First-principles data

When Si substituting for In (site 2 of 3) in Ag3CuIn4Te8 (P-4) (1 in 8) is calculated with r²SCAN, the lattice constant a is 6.420 Å, the lattice constant c is 12.74 Å, the mean distance from the doped site to its 4 nearest neighbours is 2.679 Å and the change in volume per atom is -0.876 %.

We ran r²SCAN on Se-site Te in PbSe2 (Pa-3) (1 in every 16 substituted) and found that its lattice constant a is 7.259 Å, its mean distance from the doped site to its nearest neighbour is 2.550 Å and its change in volume per atom is 1.273 %.

We ran HSE on an Al2NiTi(110) slab (P4/mmm) (10.0 Å thick layer) and found that its density of states within about 0.2 eV of the Fermi level is 0.579 states/eV per atom.

When MnGaAl (P42/mmc) is calculated with r²SCAN, the lattice constant a is 4.299 Å and the lattice constant c is 5.267 Å.

When a full-Heusler SnNi2Nb(110) slab (10.8 Å thick layer) is calculated with HSE12s, the density of states within about 0.2 eV of the Fermi level is 0.387 states/eV per atom.

When a neutral La vacancy defect in HfZnLaAs3 (P2_1/m) (supercell size: 24 atoms) is calculated with r²SCAN, the density of states within about 0.4 eV of the Fermi level is 0.299 states/eV per atom.

When a SnZr2(10-10) slab (P6_3/mmc) (8.7 Å thick layer) is calculated with HISS, the work function is 4.03 eV.

When a neutral Se vacancy defect (next to 6 La) in La3CaSe4 (Pm-3m) (relative to the pure elements, supercell of 32 atoms) is calculated with r²SCAN, the defect formation energy is 5.03 eV.

We ran BEEF-vdW on Nb-site In in MoNbTa2Se8 (P-6m2) (1 in every 4 substituted) (remark: doubtful: it includes the strain energy of another functional's geometry) and found that its substitution energy is 3.33 eV.

We ran r2SCAN+D3(BJ)-ATM on a ZnSeF(100) slab (C2) (6.8 Å thick layer) and found that its ionization energy is 6.64 eV.

We ran GGA-PBEsol on Si-site In in Sr3SiO5 (P4/ncc) (1 in every 4 substituted) and found that its net spin moment of the cell is 1 μB and its largest spin moment on one atom is 0.220 μB.

When Nb-site Co in Nb2O5 (P-1) (1 in every 8 substituted) is calculated with optB88-vdW (remark: doubtful: it includes the strain energy of another functional's geometry), the substitution energy is 8.94 eV.